ordered PbS0.75Se0.25 in R-3m by HSE06 → theoretical smallest direct gap 0.734 eV
wurtzite GaAs in P6_3mc, (11-20) facet, film 8.0 angstroms in thickness by HSE06 → theoretical smallest direct gap 2.305 eV [measured: bulk GaAs (zincblende, F-43m): band gap 1.43 eV]